Calculated properties

NaPt$_3$B (P6/mmm), neutral boron vacancy defect (VB), 30-atom cell, from the pure elements
functional: DFT (r2SCAN)
formation energy: 1.85 eV

W$_6$Re (C2/m)
functional: PBEsol+SOC
density of states within about 0.4 eV of the Fermi level: 0.645 states/eV per atom